Simulation summary

We ran PBEsol+DMFT on BiLaNi (F-43m, cubic) ([001]–[110] shear strain: +3.6%) and found that its largest lasting moment of a d shell in the paramagnet is 0.022 μB and its largest instantaneous moment of a d shell is 0.956 μB.
When Mg3N6W2 (I4/mmm, tetragonal) is calculated with OFR2, the computed band gap is 0.00 eV.
We ran r2SCAN on Ti2V2CN3 (Pm) and found that its density of states within about 0.2 eV of the Fermi level is 0.345 states/eV per atom.
We ran HSE06 on Mn2Sb2Sr (P-3m1, trigonal) (remark: not the ground state; doubtful: it relaxed to a cell whose proportions differ from the given one's by over 8%; without LO-TO splitting) and found that its top optical phonon is 176 cm-1.
We ran LDA on Sn2TeSe6 (C2/m) and found that its lowest optical phonon at the zone centre (negative if imaginary) is 46.31 cm⁻¹.
When CsN2Ta (Fd-3m, cubic) (lattice parameters set to CsVN2 values) is calculated with PBEsol, the computed smallest direct gap is 2.771 eV.
We ran PBEsol on BCuNb (P-62m, hexagonal) (remark: without LO-TO splitting) and found that its top optical phonon is 540 cm-1.
When K4Sb2Zn (R-3m, rhombohedral) is calculated with r2SCAN, the mean electronic relative permittivity is 4.681 and the long-wavelength refractive index (mean over directions) is 2.163.
When Al2NP (Pmn21) (at 6 GPa) is calculated with PBEsol, the volume is 13.9 Å³/atom.
We ran HSE06 on F6SnSr (R-3, rhombohedral) (remark: doubtful) and found that its hole mass (harmonic mean over directions) is 6.029 m_e.
When Ga2In2SSe3 (Pm, monoclinic) (biaxially strained by -1% in the (001) plane) is calculated with rVV10, the volume is 26.9 Å³/atom.
We ran HSE06 on BaNiO2 (Cmcm) and found that its longest distance from Ni to its first shell of neighbours is 1.874 Å.
We ran r2SCAN on ordered In0.4Al0.6N (R3m, rhombohedral) (under an applied pressure of 5 GPa) and found that its lowest optical phonon at the zone centre (negative if imaginary) is 61.46 cm⁻¹, its mean electronic relative permittivity is 5.308 and its long-wavelength refractive index (mean over directions) is 2.304.
As measured, AuSn2 (ε, Pbca) has a formation enthalpy of -42.43 kJ/mol, or -0.1466 eV/atom (273 K). We ran PET-MAD-S 1.6 (machine-learned potential) on AuSn2 (Pnnm, orthorhombic) (remark: doubtful: it relaxed to a cell whose proportions differ from the given one's by over 8%) and found that its energy of formation is -0.10 eV/atom.
When GaN6Sc5 (Pmmm, orthorhombic) is calculated with r2SCAN (remark: without LO-TO splitting), the top optical phonon is 680 cm-1.
When Al2As3In2N (P-4m2, tetragonal) is calculated with PET-OMat-S (machine-learned potential) (remark: without LO-TO splitting), the top optical phonon is 411 cm-1.
When C4CaY (Cmmm, orthorhombic) (under uniaxial strain of +3% in the [001] direction) is calculated with PBEsol (remark: without LO-TO splitting), the top optical phonon is 1777 cm-1.
We ran PBEsol on Cl4Cu2Fe (I-42m, tetragonal) and found that its volume is 20.8 Å³/atom.
When Zr2Hf3Ir (R-3m) is calculated with MS-PBEl, the volume is 20.9 Å³/atom.
When AgAsAuO8PSr2 (Amm2, orthorhombic) is calculated with r2SCAN+D3(BJ), the energy of formation is -2.02 eV/atom.
When Bi2LaLi3 (P-3m1, trigonal) is calculated with PET-OMat-S (machine-learned potential), the lowest optical phonon at the zone centre (negative if imaginary) is 60.64 cm⁻¹.
We ran HSE06 on Y2ZnGeO6 (R3) and found that its volume is 11.5 Å³/atom.
We ran sX-LDA on B4ScTi (P6/mmm, hexagonal) (superlattice with a 1 + 1 repeat) and found that its computed band gap is 0.00 eV.
When NiPd5 (P-62m, hexagonal) is calculated with EAM (force field), the bulk modulus is 187 GPa.